1. MoTa5Hf2C6 in P1, neutral V_Ta (site 4 of 5), 28-atom supercell, elemental reference states: MS-B86bl (remark: doubtful: it includes the strain energy of another functional's geometry) E_form 5.08 eV
2. Al3NiPtRh in P4mm, neutral V_Ni, 24-atom supercell, elemental reference states: r2SCAN (remark: doubtful) E_form 1.12 eV